O10Si2Zn5 [C222_1] | r2SCAN | modulus of elasticity in shear 34 GPa | elastic modulus 93 GPa
W2B [I4/mcm] | PBEsol | modulus of elasticity in shear 168 GPa | elastic modulus 434 GPa
TaMoNiB2 [Imm2] | r2SCAN | modulus of elasticity in shear 206 GPa | elastic modulus 504 GPa
ZrAl3 (zirconium trialuminide) [P4/mmm] | r2SCAN | modulus of elasticity in shear 90 GPa | elastic modulus 212 GPa [observed: ZrAl3 (phase not stated): Young's modulus 196 GPa (phase of the measured sample not explicitly stated)]
C3ScTi2 [I4/mmm] | r2SCAN | modulus of elasticity in shear 145 GPa | elastic modulus 356 GPa
CoRu7 [P-6m2] | r2SCAN | modulus of elasticity in shear 175 GPa | elastic modulus 442 GPa
TaMoC [Pnma] | r2SCAN | modulus of elasticity in shear 162 GPa | elastic modulus 408 GPa
CuScSn [P6_3mc] | r2SCAN+rVV10 | modulus of elasticity in shear 64 GPa | elastic modulus 157 GPa
BeZn2P2 [P42/nmc] | r2SCAN | modulus of elasticity in shear 37 GPa | elastic modulus 94 GPa
Mg2Ir2B [Immm] | PBEsol | modulus of elasticity in shear 52 GPa | elastic modulus 139 GPa
VWB3 [Cmcm] | r2SCAN | modulus of elasticity in shear 229 GPa | elastic modulus 556 GPa
GeNi4Si3 [P2_1/m] | r2SCAN | modulus of elasticity in shear 85 GPa | elastic modulus 220 GPa